First-principles data

1. CoNiZn4 (space group Cmmm): r2SCAN states at the Fermi level per eV per atom of its element (Co 3d) 0.94, states at the Fermi level per eV per atom of its element (Ni 3d) 0.46, states at the Fermi level per eV per atom of its element (Zn 3d) 0.012
2. Ca2AgGe (space group P4/mmm): r2SCAN states at the Fermi level per eV per atom of its element (Ca 3d) 0.25, states at the Fermi level per eV per atom of its element (Ag 4d) 0.030, states at the Fermi level per eV per atom of its element (Ge 4s) 0.027, states at the Fermi level per eV per atom of its element (Ge 4p) 0.61
3. Li4CuZnGa2 (space group P-4m2): r2SCAN states at the Fermi level per eV per atom of its element (Cu 3d) 0.11, states at the Fermi level per eV per atom of its element (Zn 3d) 0.012, states at the Fermi level per eV per atom of its element (Ga 4s) 0.042, states at the Fermi level per eV per atom of its element (Ga 4p) 0.71
4. Hf6FeSb2 (space group P-62m): r2SCAN states at the Fermi level per eV per atom of its element (Hf 5d) 0.61, states at the Fermi level per eV per atom of its element (Fe 3d) 0.75, states at the Fermi level per eV per atom of its element (Sb 5s) 0.004, states at the Fermi level per eV per atom of its element (Sb 5p) 0.049
5. LaNi3AuGa (space group P2/m): r2SCAN states at the Fermi level per eV per atom of its element (La 5d) 0.61, states at the Fermi level per eV per atom of its element (La 4f) 0.059, states at the Fermi level per eV per atom of its element (Ni 3d) 0.61, states at the Fermi level per eV per atom of its element (Au 5d) 0.10, states at the Fermi level per eV per atom of its element (Ga 4s) 0.063, states at the Fermi level per eV per atom of its element (Ga 4p) 0.39
6. Y2AgAl8 (space group P4/mmm): r2SCAN states at the Fermi level per eV per atom of its element (Y 4d) 0.47, states at the Fermi level per eV per atom of its element (Ag 4d) 0.084, states at the Fermi level per eV per atom of its element (Al 3p) 0.23
7. CrCoIr6 (space group P-6m2): r2SCAN states at the Fermi level per eV per atom of its element (Cr 3d) 0.81, states at the Fermi level per eV per atom of its element (Co 3d) 1.09, states at the Fermi level per eV per atom of its element (Ir 5d) 0.61
8. LuZn3 (space group Pnma): r2SCAN states at the Fermi level per eV per atom of its element (Lu 5d) 0.89, states at the Fermi level per eV per atom of its element (Lu 4f) 0.001, states at the Fermi level per eV per atom of its element (Zn 3d) 0.010
9. BaSn2Bi (space group Cm): r²SCAN+rVV10 states at the Fermi level per eV per atom of its element (Ba 5d) 0.33, states at the Fermi level per eV per atom of its element (Sn 5s) 0.050, states at the Fermi level per eV per atom of its element (Sn 5p) 0.37, states at the Fermi level per eV per atom of its element (Bi 6s) 0.036, states at the Fermi level per eV per atom of its element (Bi 6p) 0.53
10. W3MnB3 (space group Cmcm): r2SCAN states at the Fermi level per eV per atom of its element (W 5d) 0.50, states at the Fermi level per eV per atom of its element (Mn 3d) 0.97, states at the Fermi level per eV per atom of its element (B 2p) 0.085
11. Pd5AgAu4 (space group P4/mmm): r2SCAN states at the Fermi level per eV per atom of its element (Pd 4d) 0.59, states at the Fermi level per eV per atom of its element (Ag 4d) 0.056, states at the Fermi level per eV per atom of its element (Au 5d) 0.13
12. Mn3Cu4Ge2 (space group P-62m): r2SCAN states at the Fermi level per eV per atom of its element (Mn 3d) 0.29, states at the Fermi level per eV per atom of its element (Cu 3d) 0.060, states at the Fermi level per eV per atom of its element (Ge 4s) 0.056, states at the Fermi level per eV per atom of its element (Ge 4p) 0.20